Calculated properties

compound, case, method, remark, thermodynamic threshold (T = 0 K) [eV]
gas-phase dissociative electron attachment e⁻ + NbEtF4 → NbEtF3⁻ + F, -, CCSD(T)//ωB97X-D3(BJ), not checked against measurements; a ground state's spin is unsure, 4.30
gas-phase dissociative ionization e⁻ + GaMe2(SMe) → GaMe2 + SMe⁺ (rearranged) + 2 e⁻, -, PBE0-D3(BJ)//ωB97X-D3(BJ), not checked against measurements, 11.52
gas-phase dissociative electron attachment e⁻ + SiCl3(hmds) → SiCl2(hmds)⁻ + Cl, hmds: bis(trimethylsilyl)amido, PBE0-D3(BJ)//ωB97X-D3(BJ), not checked against measurements, 2.36
gas-phase dissociative electron attachment e⁻ + MnCp(CO)2(CNMe) → MnCp(CO)2⁻ + CNMe, CNMe: methyl isocyanide, r²SCAN-D4//ωB97X-D3(BJ), not checked against measurements; the double hybrid and the other functionals disagree, 0.74